Calculated properties

Crystal, Symmetry, System, Theory, Seebeck coefficient at 600 K (doping 1e+18 per cm³) [μV/K], Seebeck coefficient at 600 K (doping 1e+19 per cm³) [μV/K], Seebeck coefficient at 600 K (doping 1e+20 per cm³) [μV/K], Seebeck coefficient at 600 K (doping 1e+21 per cm³) [μV/K]
tetragonal ordered Hf0.5Ti0.5O2, No. 88, conduction electrons, HSE06 + SOC, -805, -607, -408, -212